{"compound": "Ru", "space_group": "P6_3/mmc", "system": "Al impurity on the (0001) surface, unreconstructed, with the A step (close-packed, with a square microfacet), on the vicinal (01-19) surface with terraces 10.5 Å wide on average, between A and B steps in turn, one Al per 8.1 Å of step", "method": "DFT-PBEsol", "remark": "not checked against measurements", "binding energy to the step (from its best terrace site to its best step site, positive if it gathers at steps) [eV]": 0.16, "change in the step energy per length (on moving the Al from the terrace to the step) [meV/Å]": -20, "log10 of the ratio of its best step site's occupancy to its best terrace site's (dilute Boltzmann estimate at 25 °C)": 2.7, "log10 of the ratio of its best step site's occupancy to its best terrace site's (dilute Boltzmann estimate at 200 °C)": 1.7, "log10 of the ratio of its best step site's occupancy to its best terrace site's (dilute Boltzmann estimate at 400 °C)": 1.2}
{"compound": "Cu", "space_group": "Fm-3m", "system": "O atom adsorption on the (100) surface, unreconstructed, with the step along [011], on the vicinal (9 -1 1) surface with terraces 11.4 Å wide, one O per 7.6 Å of step", "method": "r2SCAN+rVV10 on rescaled PBEsol geometries", "remark": "not checked against measurements; sensitive to the k-mesh; the binding is too near zero to tell its sign", "binding energy to the step (from its best terrace site to its best step site, positive if it gathers at steps) [eV]": 0.00, "change in the step energy per length (on moving the O from the terrace to the step) [meV/Å]": 0, "log10 of the ratio of its best step site's occupancy to its best terrace site's (dilute Boltzmann estimate at 25 °C)": 0.0, "log10 of the ratio of its best step site's occupancy to its best terrace site's (dilute Boltzmann estimate at 200 °C)": 0.0, "log10 of the ratio of its best step site's occupancy to its best terrace site's (dilute Boltzmann estimate at 400 °C)": 0.0}